Calculated properties

Formula & Symmetry & Case & Theory & Result \\
\hline
(010)-oriented ordered Zr0.5Ti0.5FeH surface & Amm2 & 6.0 Å film & PBE & net magnetization 0.2 μ_B/atom \\
PdAu3 & I4/mmm & - & PBEsol & unit cell dimension a 4.061 Å; c-axis length 7.912 Å \\